Simulation summary

[transition-state theory on optB88-vdW//r²SCAN+rVV10] pristine Mo(110), reaction MoCl5 → MoCl4* + Cl* at a full inhibitor layer of ethanol (bound by EtOH → C2H5O* + ½ H2; 5.9 per nm²), surface cell area 1.54 nm², p = 10 Pa (remark: not checked against measurements; an upper limit; the inhibitors move aside, over an unknown barrier; with estimated vibrations): log10 of the reaction probability at 400 °C = 0.0